compound & space group & case & functional & remark & result \\
\hline
amorphous In-Ga-O with In:Ga = 1:1 & - & O atom (neighbours Ga at 1.98 Å (which has 5 O), In at 2.03 Å (4 O), In at 2.16 Å (5 O); 2.78 Å from the defect) at an O vacancy (charge +2; the missing O was bonded to 1 In and 2 Ga; nearest metals In at 2.4 Å, Ga at 2.9 Å, In at 3.3 Å, Ga at 3.4 Å and Ga at 3.5 Å), 1 eV broadening applied, energy calibrant: measured ZnO peak & LAK with a full core hole on r2SCAN geometries & such values missed their lab check; a learned potential made the glass; includes a lasting rearrangement of the glass & O K-edge XANES onset energy at σ = 0.25 Mb 530.22 eV; intensity-weighted mean energy of the O K-edge absorption (528–548 eV) 538.35 eV; energy position of peak 1 of 3 in the O K-edge X-ray absorption near-edge structure 534.5 eV; O K-edge photoabsorption peak location (no. 2 of 3) 538.1 eV; O K-edge XAS peak energy E$_{peak}$ (3rd of 3) 541.8 eV \\
the gas-phase ligand exchange RhF6 + Zn(C2H5)2 → Rh(C2H5)F5 + Zn(C2H5)F & - & - & transition-state theory with Eckart tunneling on ωB97M-V//ωB97X-D3(BJ) & not checked against measurements; in ωB97M-V at 300 °C it's limited by collisions, so only an upper bound; overstated, as the saddle lies below the reactants; the pair may be trapped as a complex; another path may be far faster & log₁₀ of the rate coefficient in cm³ molecule⁻¹ s⁻¹ at 100 °C in the high-pressure limit -9.6; log₁₀ of the rate coefficient in cm³ molecule⁻¹ s⁻¹ at 200 °C in the high-pressure limit -9.6; log₁₀ of the rate coefficient in cm³ molecule⁻¹ s⁻¹ at 300 °C in the high-pressure limit -9.5; log₁₀ of the rate coefficient in cm³ molecule⁻¹ s⁻¹ at 400 °C in the high-pressure limit -9.5 \\
amorphous Ga-Zn oxide (Ga:Zn = 1:1) & - & Zn atom (neighbours O at 1.93, 1.95, 1.95 and 2.06 Å; nearest metal Ga at 2.88 Å; 2.94 Å from the defect) at interstitial H (charge +1; as a hydroxyl; nearest metals Ga at 2.4 Å, Zn at 2.6 Å, Zn at 2.9 Å, Ga at 3.2 Å and Zn at 3.2 Å) & HSE06 ΔSCF on r2SCAN geometries & not checked against measurements; a learned potential made the glass; includes a lasting rearrangement of the glass; without the cell's charged background, about 0.2 eV higher per unit of positive charge & XPS chemical shift ΔE$_b$ of the Zn 2p level relative to its mean in the defect-free film 0.18 eV \\
elementary step *CH$_3$CH$_2$CH$_2$CH → *CH$_3$CH$_2$CH$_2$C + *H on the Si/Ti-terminated (131) facet of TiSi$_2$ (C54 structure, a < b < c) & - & - & rev-vdW-DF2 & - & C-H bond length in the transition state (breaking bond) 1.64 Å; imaginary frequency of the transition state (magnitude, rigid slab) 1065 cm-1; net adsorbate charge at the transition state from Bader analysis -1.45 e; zero-point vibrational energy correction to the forward reaction barrier -0.14 eV \\
reaction cyclo[C(CHCH)CHCHCHCH]* → CHCHCHCHCCHCH* on Ni/Si-terminated NiSi(010) (axes b < a < c) & - & - & RPBE//rev-vdW-DF2 & not checked against measurements & reaction energy relative to isolated adsorbed species, without coadsorbate interactions -0.05 eV \\
aqueous Si–N bond breaking in SiF$_3$–N(SiH$_3$)$_2$ (model cluster for silicon nitride) by HOAc & - & 3 added explicit waters, c(etchant) = 1 mol/L, associative path instead of the lowest path located & LC-ωPBE-D3(BJ)/SMD//B3LYP-D4 & this method missed its lab check; rough, as a constrained structure stands in for a saddle; ωB97M-V's Si-N barriers are far below those from measured etch rates & largest free energy barrier at 25 °C measured from the reactants or any preceding minimum 40.4 kJ/mol \\
an extra Ni atom in amorphous TiSi2O6 & - & Fermi level at mid-gap & DFT-r2SCAN & not checked against measurements; a learned potential made the glass & energetically favored charge state 2 e \\
β-Si$_3$N$_4$ & - & substitutional Pd on the Si site (PdSi), charge -2, spin 1, about Cs symmetry, nucleus: Si with 4 N at 1.66 to 1.75 Å, 3.19 Å from the atom with the most spin, mean of 2 alike & PBEsol on HSE06 geometries & - & Voronoi spin population of the atom 0.016 electrons \\
elementary step Al(CH$_3$)$_3$* → Al(CH$_3$)$_2$* + CH$_3$* on Ru(0001) at an Cl precoverage of 5.9 nm⁻² & - & supercell area of 1.02 nm² & harmonic transition-state theory on r2SCAN+rVV10//rev-vdW-DF2 & the same calculation in rev-vdW-DF2 missed its lab check on clean surfaces' barriers; may be too fast, as any rise to the separated fragments isn't counted & log10 of the forward rate constant in s⁻¹ at 200 °C 11.0; log10 of the forward rate constant in s⁻¹ at 300 °C 11.3; log10 of the forward rate constant in s⁻¹ at 400 °C 11.6; common logarithm of the reaction probability per surface collision from the gas phase at 300 °C, layer blocking not included 0.0 \\
amorphous Nb2O5 & - & reaction Nb-O + CH3OH → Nb-OCH3 + H-O of one molecule with one Nb-O bond, lowest found in a search over such bonds & r2SCAN on r2SCAN+rVV10 geometries & the same calculation in r2SCAN+rVV10 missed its lab check on reaction energies; a learned potential made the glass; the search is unsure in glasses with a metal; the attacked bond doesn't fully break & ΔE$_r$ with respect to the isolated gas molecule and the empty glass host (exothermic if < 0) -0.35 eV \\
Ir(111), with a quarter layer of O in fcc hollows (2×2) & - & band of the symmetric Ir-O stretch of O bonded to two Ir and Ru (one mode per cell) at the reacting site after the step RuCp2 → Ru(C5H5)* + C5H5*, 1.0 nm² cell & rev-vdW-DF2 & such values missed their lab check in r2SCAN+rVV10; the product may have lower forms & harmonic wavenumber 428 cm-1 \\
SiO$_2$(101) (α-cristobalite, 4.9 single silanols/nm²) & - & reaction Mg-O-H* + ZnEt2 → Mg-O-ZnEt* + C2H6 (next cycle's ligand exchange; following O-H* + MgCp2 → O-Mg(C5H5)* + CpH and then O-Mg(C5H5)* + H2O → O-Mg(OH)* + CpH; the grafted Mg is bonded to two O and one OH of the surface), cell area 1.63 nm² & rev-vdW-DF2//r2SCAN+rVV10 & not checked against measurements; includes a rearrangement of the surface; other bonds change too; the starting surface has a lower form & adsorption energy E$_{ads}$ of the reactant (negative = exothermic) -0.82 eV \\
shorted metal-ferroelectric-metal structure of Pca2_1 HfO$_2$(111) with Ru(0001) as top and bottom electrodes & - & 6 cation planes thick, hcp Ru strained to fit the film, abrupt single-domain model, polarization counted from cubic fluorite, polarized from bottom to top, with one O vacancy just under cation plane 6 from the bottom (by its place in the cubic fluorite), on a site that is fourfold in the bulk, one per 45 Å², neutral cell, planes counted from the interface that the polarization points away from & r2SCAN+rVV10 & not checked against measurements; the vacancy moved to another sort of site, and these values are for that one & layer-resolved density of states at E$_F$ for cation layer 1 0.12 per eV per cation; layer-resolved density of states at E$_F$ for cation layer 2 0.0057 per eV per cation; layer-resolved density of states at E$_F$ for cation layer 3 0.00029 per eV per cation; layer-resolved density of states at E$_F$ for cation layer 4 0.00044 per eV per cation; layer-resolved density of states at E$_F$ for cation layer 5 0.0096 per eV per cation; layer-resolved density of states at E$_F$ for cation layer 6 0.19 per eV per cation \\
reaction Sc(Me-amd)Cp2* → ScCp2* + Me-amd* on Al/Sc-terminated Al3Sc(111) precovered with 2.0 (Cp) per nm² & - & 2.03 nm² cell, Me-amd: N,N'-dimethylacetamidinate & rev-vdW-DF2 & this method missed its lab check on clean surfaces' barriers; the barrier may be too high, as the path starts above the reactants' lowest state; the layer rearranges into a higher form than its reference, and a lower one may exist; DFT didn't follow the whole path; the clean surface's value is doubtful; it binds differently on the clean surface & change in transition-state energy from the clean surface, with both energies relative to the gas 2.65 eV \\
zinc blende GaAs & No. 216 & B-As pair (BGa–AsGa), charge +1, spin 1/2, about Cs symmetry, nucleus: Ga with 4 As at 2.45 to 2.49 Å, 5.72 Å from the atom with the most spin & r2SCAN on HSE06 geometries & the isotropic part lacks core polarization; in a test radical the isotropic part was over 25% off the all-electron value & ⁶⁹Ga isotropic hyperfine coupling 114 MHz; Ga-69 dipolar hyperfine constant A$_{dip}$ (A∥ = A$_{iso}$ + 2A_dip) 5.60 MHz \\
α-Al$_2$O$_3$ & No. 167 & N-Mg pair (NO–MgAl), C1 geometry, q = +3 & RPBE at r2SCAN's lattice & - & mean N–O distance (defect N to 2 O neighbours) 1.375 Å \\
2H-WSe2 & P63/mmc & N on Se's site next to a vacancy of Se, 2H polytype, at the measured lattice, charge 0, C1 but nearly C3v symmetry, atom: the defect's N, with 3 W as neighbours & DFT-r2SCAN & - & highest local vibrational mode (LVM) frequency with only this atom allowed to move 690 cm-1; middle principal Einstein frequency of the atom with the rest of the lattice held fixed 686 cm-1; Einstein wavenumber along the softest principal axis (all other atoms fixed) 417 cm-1 \\
monoclinic ZnGaInO$_4$ & No. 10 & vacancy-Ga pair (VIn–GaZn), ordered-cation cell, In site, coordination number 6 (O), d$_{avg}$ = 2.19 Å, M = 1 μB (q = -1), M = 0 μB (q = -2) & DD-r2SCAN & such values missed their lab check & reorganization energy in charge state -1, from the optimized geometry of charge state -2 1.18 eV; Huang–Rhys factor in charge state -1, starting from the geometry of charge state -2 37; effective phonon energy ħΩ in charge state -1, along the -1/-2 configuration coordinate 28 meV; reorganization energy in charge state -2, from the optimized geometry of charge state -1 1.30 eV; Huang–Rhys factor in charge state -2, starting from the geometry of charge state -1 35; effective phonon energy ħΩ in charge state -2, along the -1/-2 configuration coordinate 33 meV \\
HfN & Fm-3m & dissolved Sn, rich limits set by the pure elements or spontaneous vacancies, ignoring other compounds & optB86b-vdW on r2SCAN geometries & not checked against measurements & Q$_{int}$ (equilibrium, Hf-rich, from the most stable site) 10.03 eV; Q$_{int}$ (equilibrium, N-rich, from the most stable site) 11.69 eV \\
clean Cu(110) single-crystal surface & - & ordered monolayer of the amine C18H39N (R-NH2 → RNH2*, R = octadecyl), areal density 5.58 nm⁻², 1-molecule supercell & rev-vdW-DF2 & not checked against measurements & work function Φ of the uncoated substrate 4.72 eV \\
uncovered (111) face of aluminum & - & surface Al atom (bonded to 9 Al, and to Ga of the adsorbate; 0.1 Å above the adsorbate-free surface's top heavy atom; one of 3 alike) beside reacted GaEt3 (split into C4H10Ga (on Al) and C2H5 (on Al)), 0.91 nm⁻² coverage & r2SCAN+rVV10 & other products may be lower & d$_{min}$(Al–Al) 2.78 Å; largest bond length d(Al–Al) 2.92 Å; length of the Al-Ga bond to the adsorbed species 2.70 Å \\
AlN(10$\bar{1}$0) surface terminated by one NH$_2$ per top-layer Al and one H per top-layer N & - & reaction N-H* + AlHMe2 → N-AlMe2* + H2 (first ligand exchange), 0.93 nm² supercell & rev-vdW-DF2//r2SCAN+rVV10 & r2SCAN+rVV10 missed its lab check on barriers & energy barrier measured from the adsorbed state 0.79 eV; ΔE‡ measured from the infinitely separated reactants -0.72 eV; E$_b$,rev from an intermediate state 0.18 eV \\
S at the Σ3 (111)[1$\bar{1}$0] STGB in bcc W & - & interstitial solute, 1.44×10¹⁴ atoms/cm² & PBEsol+SOC + Landauer transport & the same calculation in r2SCAN missed its lab check on pure metals' clean boundaries; may not be converged & impurity-induced excess boundary resistance (resistance × area) -0.16 fΩ m²; areal resistance 1.29 fΩ m²; average reflection probability R 50.4 %; area-normalized Landauer conductance 0.3918 ×10¹⁵ S/m² \\
monoclinic HfO2 & P21/c & Zr on Hf's site next to a vacancy of O, charge -1, spin 1/2, on the O site with 4 Hf at a mean 2.20 Å, about C1 symmetry, nucleus: Zr with 6 O at 2.12 to 2.28 Å, part of the defect and with the most spin & DD-PBE0 on HSE06 geometries & not checked against measurements & ⁹¹Zr quadrupole coupling constant C$_Q$ -24.8 MHz \\